Calculated properties

Pb$_2$Bi$_2$Te$_5$ (space group P$\bar{3}$m1, no. 164) was studied in r2SCAN, where its mean screening shift of Te 3d5/2 equals 0.32 eV.